When GeSbS (C2/m) is calculated with r2SCAN+rVV10, the Vzz at the Ge nucleus is 5.50 ×10²¹ V/m², the EFG asymmetry (Ge) is 0.43, the magnitude of CQ(Ge) is 26.1 MHz, the highest NQR transition frequency for Ge is 4.28 MHz, the Vzz at the Sb nucleus is -19.1 ×10²¹ V/m² and the EFG asymmetry (Sb) is 0.36.